Calculated properties

crystal  case  functional  remark  result
Al(CH3CH(CH2)CH3)2Cl* → Al(CH3CH(CH2)CH3)2* + Cl* step on η2-CuAl(001), Al/Cu-terminated, Miller indices for b < c < a  -  RPBE//rev-vdW-DF2  -  activation barrier from the adsorbed reactant 0.41 eV; energy of the transition state relative to the gas-phase reactant 0.08 eV
H2O2* → 2 OH* step on the Rh(111) surface at an EtCp precoverage of 1.9 per nm²  simulation cell of 1.57 nm² in the surface plane  RPBE//rev-vdW-DF2  -  activation barrier from the adsorbed reactant 0.37 eV; reverse activation barrier from the separately adsorbed products 2.54 eV
reaction Al(dmap)I2* → Al(dmap)I* + I* on Al/Ni-terminated NiAl(110)  dmap: 1-dimethylamino-2-propoxide  rev-vdW-DF2  this method missed its lab check; a bond is so stretched that an adsorbate may be little more than its pieces; the barrier may be too low, as DFT didn't follow the whole path  activation barrier from the adsorbed reactant 0.05 eV
elementary step Ir(CH2CHCH2)(CO)3* → Ir(CH2CHCH2)(CO)2* + CO* on Ir(111) at an O precoverage of 7.4 nm⁻²  simulation cell of 1.61 nm² in the surface plane  RPBE//rev-vdW-DF2  a ligand is bound by another atom than usual; an adsorbed state may be short-lived  activation barrier from the adsorbed reactant 0.02 eV
the reaction Ru(EtCp)(dmpd)* → Ru(dmpd)* + (EtCp)* on Ru(0001) precovered with 7.5 CO per nm²  1.59 nm² cell, dmpd: 2,4-dimethylpentadienyl  RPBE//rev-vdW-DF2  a lower path may have been missed; the saddle is mainly another motion than the bond's breaking; the reactant is unbound in this method, so this means little  activation barrier from the adsorbed reactant 0.58 eV
cyclo[CH(SiI)CHCHCHCH](ads) → Cp(ads) + SiI(ads) on C54-TiSi2(131) with Si/Ti termination (a < b < c setting)  -  r2SCAN+rVV10//rev-vdW-DF2  the same calculation in rev-vdW-DF2 missed its lab check  activation barrier from the adsorbed reactant 0.94 eV
dissociation of adsorbed Hf(N(CH3)2)3(Cp) into adsorbed Hf(N(CH3)2)3 and adsorbed Cp on Hf/N-terminated HfN(100)  -  RPBE//rev-vdW-DF2  a much lower path may exist; only an estimate, as no saddle converged; the reactant is unbound in this method, so this means little  activation barrier from the adsorbed reactant 0.92 eV
loss of one H atom from adsorbed HCOOH to the Mo(110) surface, leaving HCOO* and H*, at an oxygen precoverage of 6.2 atoms per nm²  simulation cell of 1.12 nm² in the surface plane  r2SCAN+rVV10//rev-vdW-DF2  the same calculation in rev-vdW-DF2 missed its lab check on clean surfaces' barriers; the barrier may be too high, as the path starts above the reactants' lowest state  activation barrier from the adsorbed reactant 0.69 eV
SiH2I(ads) → SiH2(ads) + I(ads) on clean Si-terminated ZrSi2(021), axes c < a < b  -  rev-vdW-DF2  this method missed its lab check; a pose with a barely broken bond is lower  activation barrier from the adsorbed reactant 0.19 eV
Me-amd ligand loss from AlH2(Me-amd)* to give AlH2* and Me-amd* on the (111) surface of copper  Me-amd: N,N'-dimethylacetamidinate  RPBE//rev-vdW-DF2  DFT didn't follow the whole path; the reactant is unbound in this method, so this means little  activation barrier from the adsorbed reactant 0.61 eV
reaction Al(CH3CH(CH2)CH3)(N(CH3)2)* → Al(CH3CH(CH2)CH3)* + N(CH3)2* on Al-terminated D023-ZrAl3(110)  -  optB88-vdW//rev-vdW-DF2  the same calculation in rev-vdW-DF2 missed its lab check  activation barrier from the adsorbed reactant 0.74 eV
H transfer from adsorbed CH3 to the Mo/Si-terminated tetragonal MoSi2(110) surface to give CH2* and H*  -  RPBE//rev-vdW-DF2  -  activation barrier from the adsorbed reactant 0.54 eV
reaction Cu(cyclo[CH2CH2CHCHCH2CHCHCH])(hfac)* → Cu(hfac)* + cyclo[CH2CH2CHCHCH2CHCHCH]* on Al/Cu-terminated θ-CuAl2(101)  hfac: hexafluoroacetylacetonate  rev-vdW-DF2  this method missed its lab check; a bond is so stretched that an adsorbate may be little more than its pieces  activation barrier from the adsorbed reactant 0.29 eV
splitting of AlH(CH3)2* into AlH(CH3)* and CH3* on the aluminum-terminated (110) face of Al3Ti already carrying 15.0 adsorbed fluorine atoms per square nanometer  simulation cell of 1.4 nm² in the surface plane  RPBE//rev-vdW-DF2  the surface itself rearranges; an adsorbed state may be short-lived; the layer has a lower arrangement that the search missed; the barrier may be too high, as the path starts above the reactants' lowest state; the saddle has no imaginary mode on a rigid slab; the layer rearranges into a higher form than its reference, and a lower one may exist; may include a further rebuilding of the surface; the saddle is mainly another motion than the bond's breaking  activation barrier from the adsorbed reactant 1.59 eV
the reaction Al(CH3)3* → Al(CH3)2* + CH3* on Al/Sc-terminated Al3Sc(111) precovered with 5.2 I per nm²  1.16 nm² cell  RPBE//rev-vdW-DF2  the layer rearranges into a higher form than its reference, and a lower one may exist; the reactant is unbound in this method, so this means little  activation barrier from the adsorbed reactant 1.11 eV
the reaction Co(Me-amd)2* → Co(Me-amd)* + Me-amd* on Si-terminated CoSi2(111) precovered with 8.1 H per nm²  1.49 nm² cell, Me-amd: N,N'-dimethylacetamidinate  RPBE//rev-vdW-DF2  it may split as it lands; the layer has a lower arrangement that the search missed; the saddle has no imaginary mode on a rigid slab  activation barrier from the adsorbed reactant 0.57 eV
reaction N2* → 2 N* on Si-terminated tetragonal WSi2(112) precovered with 14.5 Si per nm²  simulation cell of 1.24 nm² in the surface plane  RPBE//rev-vdW-DF2  the surface itself rearranges; the layer rearranges into a lower form than its reference; an adsorbed state may be short-lived; the barrier may be far too high, as the path may not begin at the reactant's lowest pose; the search may have missed a lower arrangement of the layer  activation barrier from the adsorbed reactant 1.64 eV
the reaction Al(CH3)Cl* → AlCl* + CH3* on Al/Ru-terminated RuAl(110)  -  RPBE//rev-vdW-DF2  -  activation barrier from the adsorbed reactant 0.21 eV
reaction Ni(Cp)* → Ni(cyclo[CCHCHCHCH])* + H* on Si-terminated NiSi2(111) precovered with 15.6 Ni per nm²  simulation cell of 1.15 nm² in the surface plane  rev-vdW-DF2  this method missed its lab check on clean surfaces' barriers  activation barrier from the adsorbed reactant 0.93 eV; reverse activation barrier from the separately adsorbed products 0.14 eV
dissociation step *SiF2(CH3)2 → *SiF2CH3 + *CH3 on the (111) facet of Pt  -  rev-vdW-DF2  this method missed its lab check  activation barrier from the adsorbed reactant 1.13 eV; energy of the transition state relative to the gas-phase reactant 0.74 eV
the reaction Ni(CH2CHCH2)(Cp)* → Ni(Cp)* + CH2CHCH2* on Ni/Si-terminated NiSi(111) precovered with 2.6 H per nm²  1.16 nm² cell  rev-vdW-DF2  this method missed its lab check on clean surfaces' barriers; the layer rearranges into a higher form than its reference, and a lower one may exist; the barrier may be too high, as the path starts above the reactants' lowest state  activation barrier from the adsorbed reactant 0.88 eV
loss of the CH3CH(CH2)CH3 ligand from Al(CH3CH(CH2)CH3)F2* to form AlF2* and CH3CH(CH2)CH3* on the Al-terminated (10-11) surface of Ni2Al3  -  RPBE//rev-vdW-DF2  -  activation barrier from the adsorbed reactant 0.78 eV; energy of the transition state relative to the gas-phase reactant -0.88 eV
the reaction Al(CH3)Cl2* → Al(CH3)Cl* + Cl* on Co(0001)  -  optB88-vdW//rev-vdW-DF2  the same calculation in rev-vdW-DF2 missed its lab check; a bond is so stretched that an adsorbate may be little more than its pieces; further bonds break past the saddle  activation barrier from the adsorbed reactant 0.03 eV
elementary step Al(CH3)2Cl* → Al(CH3)Cl* + CH3* on RhAl(110) (Al/Rh termination) precovered with 3.0 PF3 per nm²  simulation cell of 1.01 nm² in the surface plane  rev-vdW-DF2  this method missed its lab check on clean surfaces' barriers  activation barrier from the adsorbed reactant 0.05 eV; energy of the transition state relative to the gas-phase reactant -1.35 eV; energy of the transition state less that on the clean surface, both relative to the gas 0.27 eV